Computed values

According to hybrid DFT (HSE06), monoclinic Ca3LaRh4Sn8 intermetallic (Cm) (at 2 GPa) has a density of states within about 0.4 eV of the Fermi level of 0.290 states/eV per atom.
According to MN12-L, orthorhombic Pt2Ag intermetallic (Cmcm) has a density of states within about 0.4 eV of the Fermi level of 0.904 states/eV per atom.
According to DFT (PBEsol), monoclinic CoPt7Ge4 (cobalt platinum germanide) (Pm) (+2% biaxial strain in the (001) plane) has a density of states within about 0.4 eV of the Fermi level of 0.398 states/eV per atom, an energy relative to the unstrained cell of 6.661 meV/atom and a mean in-plane stress, positive in tension of 3.657 GPa.
At the rev-vdW-DF2 level, triclinic ordered Hf3Te0.75S0.25 (P1) (+3.6% biaxial strain in the (001) plane) shows a density of states within about 0.4 eV of the Fermi level of 0.666 states/eV per atom.